PBE gives CsCl-type TiRu (remark: without LO-TO splitting) an ω$_{max}$(Γ) of 219 cm-1.

PBEsol gives SnGeO$_{4}$ in Cmmm (remark: without LO-TO splitting) an ω$_{max}$(Γ) of 774 cm-1.

Experimentally, GaN (F-43m) has a band gap of 3.3 eV (zincblende, 0 K). GW (G0W0 from PBE) predicts that cubic GaN has a calculated direct band gap of 2.411 eV.

r2SCAN+rVV10 predicts that WMo6 in Fmmm (+2.25% biaxial strain in the (001) plane) has a calculated band gap of 0.0 eV.

SevenNet-l3i5 (machine-learned potential) gives Hf$_{5}$AlSiC$_{3}$ in R3m a cell volume per atom of 16 Å³ per atom.

r²SCAN gives InMgBiH$_{6}$ in P3m1 a D$_{calc}$ of 4.306 g/cm³, an average nearest-neighbor distance of 1.871 Å, a length of lattice vector a of 5.751 Å, a c lattice constant of 4.768 Å and an In-site bond length averaged over the 12 nearest neighbours of 2.844 Å.

PET-OMat-S (machine-learned potential) predicts that TiNb$_{2}$N$_{3}$ in P4/mmm has a bulk modulus B of 275 GPa.

PBE predicts that CaMgTe$_{2}$Se$_{8}$ in I$\bar{4}$ has an average DOS within approximately ±0.4 eV of the Fermi level of 0.472 states/eV per atom.

PBE gives LaYAl$_{2}$O$_{6}$ in R32 a D$_{calc}$ of 5.813 g/cm³, an average nearest-neighbor distance of 2.003 Å, a length of lattice vector a of 5.362 Å, a c lattice constant of 13.00 Å and an Y-site bond length averaged over the 3 nearest neighbours of 2.290 Å.

In experiments on NaInW2O8 (P2/c), the density is 7.14 g/cm³ (X-ray density, X-ray diffraction). LDA gives NaInW2O8 in P2 a D$_{calc}$ of 7.425 g/cm³ and an average nearest-neighbor distance of 1.896 Å.

PBE+D3(BJ) gives In$_{3}$P$_{2}$Sb in Imm2 (remark: doubtful) a Hill shear modulus of 26.54 GPa, a Young's modulus E in the Hill approximation of 68.59 GPa, a Poisson's ratio ν$_{H}$ in the Hill approximation of 0.292, a Vickers hardness (empirical model) of 4.007 GPa, a longitudinal acoustic velocity (polycrystalline average) of 4.216 km/s and a v$_{t}$ (polycrystal) of 2.284 km/s.

As measured, unstrained HfS2 (CdI2 type, P-3m1) has an electronic permittivity of 5.3 (in the basal plane, 298 K, infrared reflectance). As measured, unstrained HfS2 (P-3m1) has a refractive index of 2.49. PBE+D3(BJ) gives 1T-HfS$_{2}$ (+2.25% [1$\bar{1}$00]/[0001] shear strain) a lowest q = 0 optical phonon frequency ν$_{opt}$ (minus sign if imaginary) of 150.8 cm-1, an orientationally averaged electronic relative permittivity ε$_{r}$,∞ of 9.039 and a directionally averaged long-wavelength refractive index of 3.006.

HSE06@PBE predicts that Ca$_{3}$SiSe in Imma ((001)-plane biaxial strain: -1%) has a calculated band gap of 1.0 eV.

MACE-MPA-0+D3(BJ) (machine-learned potential) predicts that Yb2SO in P4/mmm has a cell volume per atom of 17 Å³ per atom.

PBEsol gives Cd$_{2}$Ta$_{2}$O$_{7}$ in Fd$\bar{3}$m ((001)-plane biaxial strain: +3%) an average in-plane normal stress (+ tensile, − compressive) of 8.046 GPa.

PET-OMat-S (machine-learned potential) gives W$_{3}$Mo$_{3}$Co$_{7}$ in R3m a cell volume per atom of 13 Å³ per atom.

PET-MAD-S 1.6+D3(BJ) (machine-learned potential) predicts that InGa3Te4 in P3m1 has an E$_{f}$ of -0.4 eV/atom.

PBE+U predicts that NaFeBO3 in C2/c has a magnetic moment per atom of 0.0 μ_B/atom.

PBE+U predicts that Rb$_{2}$TlCrF$_{6}$ in Fm$\bar{3}$m has a magnetic moment per atom of 0.3 μ_B/atom.

CHGNet 0.3.0 (machine-learned potential) predicts that CsCl-type AlRu (remark: without LO-TO splitting) has an ω$_{max}$(Γ) of 164 cm-1.

HSE06 gives Pb$_{2}$Si$_{3}$C$_{5}$ in P3m1 a calculated direct band gap of 0.989 eV.

r²SCAN gives HfSe$_2$SnTe$_2$ in No. 5 a cell volume per atom of 37 Å³ per atom.

PET-OMat-S (machine-learned potential) gives 10H-ZnS ((10$\bar{1}$0)-plane biaxial strain: -1.5%) an energy relative to the unstrained structure of 3.790 meV atom⁻¹ and an average in-plane normal stress (+ tensile, − compressive) of -2.009 GPa.

MACE-MPA-0 (machine-learned potential) gives YCd in Pm$\bar{3}$m (at the lattice parameters of TmCd) (remark: without LO-TO splitting) an ω$_{max}$(Γ) of 124 cm-1.